Simulation summary

Compound, Case, Theory, Remark, O 1s core-level binding energy shift relative to the O average in the defect-free film [eV]
am-InGaZnO4, "O atom (neighbours Ga at 1.90 Å (which has 3 O), Ga at 1.94 Å (4 O), Zn at 2.12 Å (3 O), In at 2.27 Å (6 O); 2.58 Å from the defect) at an O vacancy holding two H (charge 0; as two H on metals; the missing O was bonded to 2 Ga and 1 Zn; nearest metals Ga at 1.7 Å, Ga at 1.9 Å, Zn at 2.0 Å, Zn at 3.8 Å and In at 3.9 Å)", r²SCAN ΔSCF, not checked against measurements; a learned potential made the glass, 0.62